Calculated properties

At the HSE06-D3//r²SCAN+rVV10 level, acetic acid adsorbed on hydroxylated monoclinic HfO2(-111), with 2.3 terminal OH and 2.3 bridging OH per nm² (coverage 0.76 per nm², intact) (remark: not checked against measurements; at best metastable, as a reacted form is lower in r2SCAN+rVV10) shows an adsorption energy (negative if bound) of -1.63 eV.

At the rev-vdW-DF2//r²SCAN+rVV10 level, ZnMe2 adsorbed on α-cristobalite SiO2(101) with 2.4 OSiMe3 and 2.4 OH per nm² (coverage 0.61 per nm², intact) (remark: not checked against measurements; distant slab atoms move, so it may depend on the cell's size; one of several forms of this termination) shows an adsorption energy (negative if bound) of -0.47 eV.

According to r²SCAN+rVV10//rev-vdW-DF2, AlI adsorbed on Al-terminated θ-CuAl2(001) (remark: the same calculation in rev-vdW-DF2 missed its lab check) has an adsorption energy (negative if bound) of -2.22 eV and a formation energy (against Al(s), HI(g) and H2(g)) of -1.36 eV.

According to optB88-vdW//rev-vdW-DF2, SiBr<sub>3</sub>Cl* on Si-terminated TiSi<sub>2</sub>(021) (C49 phase, cell with a < c < b) (remark: the same calculation in rev-vdW-DF2 missed its lab check) has an adsorption energy (negative if bound) of -0.55 eV and a formation energy (against HCl(g), SiH4(g), HBr(g) and H2(g)) of -3.68 eV.

According to r²SCAN+rVV10, W(NtBu)2(NMe2)2 adsorbed on fluorinated α-Al2O3(0001), with 15.3 bridging F per nm² (coverage 0.73 per nm², intact) (remark: not checked against measurements) has an adsorption energy (negative if bound) of -0.71 eV.

According to r²SCAN+rVV10//rev-vdW-DF2, MoF<sub>5</sub> adsorbate on Mo<sub>5</sub>Si<sub>3</sub>(110), Si-terminated (remark: the same calculation in rev-vdW-DF2 missed its lab check; some starts fell apart, so it may be short-lived) has an adsorption energy (negative if bound) of -2.86 eV and a formation energy (against Mo(s), HF(g) and H2(g)) of -3.72 eV.

At the optB88-vdW//rev-vdW-DF2 level, Ni(acac)2 adsorbed on Ni/Si-terminated NiSi(111) precovered with 1.3 acac per nm² (1.54 nm² cell, acac: acetylacetonate) (remark: the same calculation in rev-vdW-DF2 missed its lab check on clean surfaces) shows an adsorption energy (negative if bound) of -2.14 eV.

At the rev-vdW-DF2//r²SCAN+rVV10 level, the H<sub>2</sub>S/GaAs(110) adsorption system with a bare substrate (coverage 0.74 per nm², intact) (remark: the same calculation in r2SCAN+rVV10 missed its lab check) shows an adsorption energy (negative if bound) of -0.74 eV.

At the optB88-vdW//rev-vdW-DF2 level, atomic F adsorbed on Al-terminated Al3Ta(110) (remark: the same calculation in rev-vdW-DF2 missed its lab check) shows an adsorption energy (negative if bound) of -5.59 eV and a formation energy (against HF(g) and H2(g)) of -1.79 eV.

At the optB88-vdW//rev-vdW-DF2 level, MoOI<sub>2</sub> adsorbed on the Mo(321) surface (remark: the same calculation in rev-vdW-DF2 missed its lab check; a bond is so stretched that an adsorbate may be little more than its pieces; some starts fell apart, so it may be short-lived) shows an adsorption energy (negative if bound) of -7.25 eV and a formation energy (against Mo(s), HI(g), H2O(g) and H2(g)) of -6.59 eV.

According to HSE06-D3//r²SCAN+rVV10, acetylacetone (enol) adsorbed on hydroxylated monoclinic ZrO2(-111), with 4.5 bridging OH per nm² (coverage 0.75 per nm², intact) (remark: not checked against measurements; at best metastable, as a reacted form is lower in r2SCAN+rVV10; a bond of the surface opens) has an adsorption energy (negative if bound) of -1.45 eV.

At the vdW-DF2 level, phenol adsorbed on bare Ir(111) (coverage 0.98 per nm², intact) (remark: the same calculation in r2SCAN+rVV10 missed its lab check) shows an adsorption energy (negative if bound) of -0.29 eV.

According to r²SCAN+rVV10, BMe3 adsorbed on bare RuAl(110) (coverage 1.00 per nm², intact) (remark: this method missed its lab check) has an adsorption energy (negative if bound) of -1.23 eV.

According to rev-vdW-DF2//r²SCAN+rVV10, Hf(NEtMe)4 adsorbed on Si(100)-(2×1), with one NH2 and one H on each dimer, and every NH2 on the same side of the row (coverage 0.42 per nm², intact) (remark: not checked against measurements) has an adsorption energy (negative if bound) of -0.79 eV.

According to RPBE//rev-vdW-DF2, SiCl<sub>2</sub>(CH<sub>3</sub>)<sub>2</sub> adsorbed on the Ni(111) surface (remark: the same calculation in rev-vdW-DF2 missed its lab check) has an adsorption energy (negative if bound) of 0.35 eV and a formation energy (against CH4(g), SiH4(g), HCl(g) and H2(g)) of -0.66 eV.

At the RPA+rSE@PBEsol//r²SCAN+rVV10 level, NH<sub>3</sub> adsorbed on a freestanding MoS<sub>2</sub> monolayer with one S vacancy per 16 top-layer S sites (coverage 0.72 per nm², intact) (remark: not checked against measurements) shows an adsorption energy (negative if bound) of -0.25 eV.